Calculated properties

According to r2SCAN+U, olivine-type lithium cobalt(II) phosphate has a bulk modulus of 103 GPa.
According to DFT (r2SCAN), ScGeTe in P4/nmm has a resistivity times mean free path along worst axis of 23.7 ×10⁻¹⁶ Ω m².
At the DFT (r2SCAN) level, ZnAu$_{3}$Pd in P$\bar{1}$ shows a mean Bader charge (Pd) of -0.07 e, a mean Bader charge (Au) of -0.21 e and a mean Bader charge (Zn) of 0.69 e.
At the r2SCAN shifted to the HSE06 gap level, Bi2RuO5 in P21/c shows a refractive index at 589 nm (along b) of 2.66, a refractive index at 589 nm (perpendicular to the ab plane) of 2.76 and a refractive index at 589 nm (along a) of 3.47.
According to r2SCAN+rVV10, BiZnBaF in P4/nmm has a field gradient Vzz (Ba) of 4.96 ×10²¹ V/m², a field gradient's asymmetry (Ba) of 0.00, a quadrupole coupling size (Ba) of 28.3 MHz, a highest NQR line (Ba) of 14.2 MHz, a field gradient Vzz (Zn) of -1.51 ×10²¹ V/m² and a field gradient's asymmetry (Zn) of 0.00.
At the r2SCAN+rVV10 level, NpAgBr$_{6}$ in C2/m shows a net magnetic moment of 0.25 μB/atom.
According to DFT (r2SCAN), Zn$_{2}$IrMn in I4/mmm has an interband ε2 (0.5 eV) of 18, an interband ε2 (0.75 eV) of 13, an interband ε2 (1 eV) of 12, an interband ε2 (1.25 eV) of 13, an interband ε2 (1.5 eV) of 12 and an interband ε2 (2 eV) of 18.
At the DFT (r2SCAN) level, Mo$_{5}$Ta$_{2}$Ti$_{5}$ in C2/m shows a volume of 16.4 Å³/atom.
At the DFT (r2SCAN) level, AlZnRhTi in F$\bar{4}$3m shows a wavelength (dip in reflectance) of 400 nm and a reflectance (dip in reflectance) of 39 %.
At the DFT (r2SCAN) level, AlCu$_{4}$Y in Cmmm shows an interband ε2 (3 eV) of 7.2 and an interband ε2 (5 eV) of 7.8.
At the hybrid DFT (HSE06) level, MnZn$_{2}$K$_{3}$F$_{9}$ in P4/mmm shows a theoretical least direct gap of 4.42 eV.
According to DFT (r2SCAN), CuEuSb in P6$_{3}$/mmc has a site moments (Eu) of 6.88 μB and a site moments (Sb) of -0.04 μB.
At the DFT (r2SCAN) level, La8Ag2Au in C2/m shows a plasma frequency of 2.32 eV, a rms Fermi velocity of 2.61 ×10⁵ m/s, a resistivity times mean free path of 26.0 ×10⁻¹⁶ Ω m², a lowest plasma frequency of 2.03 eV, a highest plasma frequency of 2.64 eV and a resistivity times mean free path along best axis of 21.9 ×10⁻¹⁶ Ω m².
At the r2SCAN+U level, MnP$_{4}$O$_{11}$ in P$\bar{1}$ shows a mean electron effective mass of 0.55 m_e.
At the DFT (r2SCAN) level, BaSn(AsO4)2 in C2/m shows a distance to the next valence band of 0.01 eV.
According to r2SCAN shifted to the HSE06 gap + spin-orbit coupling, Au$_{3}$CsSe$_{2}$ in P$\bar{3}$m1 has a refractive index at long wavelengths of 2.57, an electronic permittivity of 6.60, a refractive index at 589 nm of 2.86, a birefringence at long wavelengths of 0.151, a birefringence at 589 nm of 0.271 and an onset of direct absorption at 1 per μm of 2.42 eV.